LDA predicts that a neutral Ga-on-Ti antisite defect (Ga_Ti) in TiIr2Ga [P4/mmm] (32-atom cell) has an average DOS within approximately ±0.4 eV of the Fermi level of 0.423 states/eV per atom.
PBEsol gives FeCo7(11-20) surface [P-6m2] (6.1 Å film) a calculated bandgap energy of 0.00 eV.
r2SCAN predicts that Co3Pd [Pm-3m] has a net magnetic moment μ of 1.52 μ_B/atom.
HSE06 predicts that YWB4 [Pbam] has a calculated widest DOS gap near the Fermi level EF of 0.467 eV and a calculated electronic gap between occupied and empty levels of 0.467 eV.
LDA predicts that Ge substituting for Si in YCo2Si2 [I4/mmm] (25% Ge) has an average DOS within approximately ±0.4 eV of the Fermi level of 0.632 states/eV per atom.
HSE12s gives BaIrO5(010) surface [P-1] (11.6 Å film) an E_vac − E_VBM of 5.91 eV.
PBEsol predicts that Mg2PdSn2(101) surface [I41/amd] (9.1 Å film) has a γ_surf of 0.73 J m-2.
M06-SX predicts that BaPbAlBiO6 [F-43m] has a calculated bandgap energy of 2.20 eV.
OFR2 gives a substitutional Ga impurity at the Co site (Ga_Co) (12-fold site) in Co2Al5 [P63/mmc] (1 in 8) (remark: doubtful: it includes the strain energy of another functional's geometry) a ΔE_sub of 2.56 eV.
HSE12 predicts that HfZrPd12In2 [I4/mmm] has a volume of 15.9 Å³ per atom.
r²SCAN+D3(BJ) gives a 2D slab of ytterbium oxide bromide (YbOBr) [P4/nmm] (2 layers) an energy of cleavage of 0.32 J m-2.
rVV10 gives a 2D slab of HfPt2S3Se3 [Cm] (3 layers) (remark: doubtful) an E_vac − E_VBM of 5.68 eV.